Simulation summary

Ta3NbO10 (space group Amm2), neutral Ta vacancy (site 3 of 3), 28-atom cell, from the pure elements / DFT-PBEsol / formation enthalpy 18.50 eV
VTaC$_{2}$ (space group P4/mmm, tetragonal), neutral Vac$_\text{C}$ (next to 4 Ta and 2 V), 32-atom cell, chemical potentials of the pure elements / DFT-PBE / formation enthalpy 0.51 eV
BiSbTe$_{3}$ (space group Pmc2$_{1}$, orthorhombic), neutral Te$_\text{Bi}$ (site 1 of 2), 40-atom cell, chemical potentials of the pure elements / PBE+D3(BJ) / formation enthalpy 1.06 eV
Rb4TiSe4 (space group P-43m), neutral Rb vacancy, 36-atom cell, from the pure elements / SevenNet-0+D3(BJ) (machine-learned potential) / formation enthalpy 2.29 eV
Sc3InN4 (space group R-3m), neutral N vacancy (next to 6 Sc), 32-atom cell, from the pure elements / DFT-PBEsol / formation enthalpy 3.94 eV
In$_{2}$GaSb$_{3}$ (space group P3m1, trigonal), neutral V$_\text{In}$ (site 2 of 2), 24-atom cell, chemical potentials of the pure elements / DFT (r2SCAN) / formation enthalpy 2.72 eV
TiWCu (space group P3m1, trigonal), neutral Cu$_\text{W}$, 27-atom cell, chemical potentials of the pure elements / DFT-PBEsol (remark: doubtful: it includes the strain energy of another functional's geometry) / formation enthalpy -0.21 eV
Hf$_{4}$Al$_{2}$CN (space group P-3m1, trigonal), neutral V$_\text{Hf}$ (next to 3 C), 32-atom cell, chemical potentials of the pure elements / DFT-PBEsol / formation enthalpy 5.89 eV